Computed values

At the rVV10 level, C₇H₆FN₃O₄S₂ in P1, no. 1 (+2.4% biaxial strain in the (001) plane) shows a calculated E_gap of 3.39 eV.
According to r2SCAN+SOC, Fe3Al4 in I4/mmm has a calculated E_gap of 0.00 eV.